Q: What does r2SCAN+rVV10 give for HfTeS₄ in P2/m?
A: The elastic constant (C44) is 9.1 GPa, the elastic constant (C55) is 10.8 GPa, the elastic constant (C66) is 51.4 GPa, the elastic constant (C15) is 4.4 GPa, the elastic constant (C25) is -4.4 GPa and the elastic constant (C35) is -0.2 GPa.

Task: estimate the DFT (r2SCAN) result for MoPt₂GeSi₂ in Pmc2₁.
Answer: elastic constant (C11) 309 GPa, elastic constant (C12) 150 GPa, elastic constant (C13) 138 GPa, elastic constant (C22) 330 GPa, elastic constant (C23) 105 GPa and elastic constant (C33) 333 GPa

Q: What does DFT (r2SCAN) give for NbW₃ in Fm-3m?
A: The elastic constant (C11) is 492 GPa, the elastic constant (C12) is 181 GPa and the elastic constant (C44) is 110 GPa.

Task: estimate the DFT (r2SCAN) result for LaAu2ZnGa in I-4m2.
Answer: elastic constant (C11) 127 GPa, elastic constant (C12) 74.1 GPa, elastic constant (C13) 92.6 GPa, elastic constant (C33) 107 GPa, elastic constant (C44) 28.9 GPa and elastic constant (C66) 5.0 GPa

Task: estimate the DFT (r2SCAN) result for Y₁₂Co₆Ni in Im-3.
Answer: elastic constant (C11) 74.7 GPa, elastic constant (C12) 39.3 GPa and elastic constant (C44) 25.3 GPa

Task: estimate the DFT (r2SCAN) result for Na5TaO5 in C2/c.
Answer: elastic constant (C46) 8.5 GPa

Task: estimate the r2SCAN+rVV10 result for Cs₂PtSe₂ in Immm.
Answer: elastic constant (C44) 14.2 GPa, elastic constant (C55) 3.9 GPa and elastic constant (C66) 26.9 GPa

Task: estimate the r2SCAN+rVV10 result for PbMo2O5(SeO3)2 in P-1.
Answer: elastic constant (C45) 4.8 GPa, elastic constant (C46) -1.4 GPa and elastic constant (C56) 2.0 GPa

Q: What does DFT (r2SCAN) give for NbRuIrPt in Pmmm?
A: The elastic constant (C11) is 479 GPa, the elastic constant (C12) is 229 GPa, the elastic constant (C13) is 217 GPa, the elastic constant (C22) is 502 GPa, the elastic constant (C23) is 188 GPa and the elastic constant (C33) is 514 GPa.

Q: What does DFT (r2SCAN) give for Li₁₃P₄N₁₀Br₃ in Fm-3m?
A: The elastic constant (C11) is 172 GPa, the elastic constant (C12) is 17.5 GPa and the elastic constant (C44) is 26.0 GPa.

Q: What does r2SCAN+rVV10 give for RbLi(NH₂)₂ in Pnma?
A: The elastic constant (C11) is 34.1 GPa, the elastic constant (C12) is 12.5 GPa, the elastic constant (C13) is 22.2 GPa, the elastic constant (C22) is 57.4 GPa, the elastic constant (C23) is 15.2 GPa and the elastic constant (C33) is 34.4 GPa.

Q: What does DFT (r2SCAN) give for HoB₆ in Pm-3m?
A: The elastic constant (C11) is 485 GPa, the elastic constant (C12) is 30.7 GPa and the elastic constant (C44) is 34.1 GPa.
In experiments on it, the C11 is 470 GPa (single crystal, 200 K, ultrasonic) and the C44 is 31 GPa (single crystal, 200 K, ultrasonic).